We ran DD-PBE0 on HSE06 geometries on a zinc atom occupying a gallium lattice site neighboring a magnesium atom occupying a gallium lattice site in gallium(III) nitride (charge 0, spin 1, about Cs symmetry, nucleus: N with 3 Ga at 1.92 to 1.94 Å and 1 Zn at 2.01 Å, 3.22 Å from the atom with the most spin, mean of 2 alike) (remark: probably depends on the cell's size) and found that its a_iso(¹⁴N) is 3.02 MHz, its dipolar hyperfine coupling T of ¹⁴N (A∥ = A_iso + 2T) is 3.12 MHz and its spin-up minus spin-down electron count in the atom's Voronoi cell is 0.145 electrons. When an aluminum vacancy neighboring a hafnium atom occupying an aluminum lattice site in aluminum nitride (charge 0, spin 1, about Cs symmetry, nucleus: N with 4 Al at 1.89 to 1.90 Å, 2.89 Å from the atom with the most spin, mean of 2 alike) is calculated with r2SCAN on HSE06 geometries (remark: in a test radical the isotropic part was over 25% off the all-electron value), the a_iso(¹⁴N) is 2.21 MHz and the dipolar hyperfine coupling T of ¹⁴N (A∥ = A_iso + 2T) is 1.08 MHz. We ran r2SCAN on HSE06 geometries on boron on the nitrogen site in c-boron nitride (charge +3, spin 1/2, about C1 symmetry, nucleus: N with 4 B at 1.48 to 1.58 Å, 2.69 Å from the atom with the most spin) (remark: this charge is never the stable one; in a test radical the isotropic part was over 25% off the all-electron value) and found that its a_iso(¹⁴N) is 5.73 MHz and its dipolar hyperfine coupling T of ¹⁴N (A∥ = A_iso + 2T) is 2.22 MHz.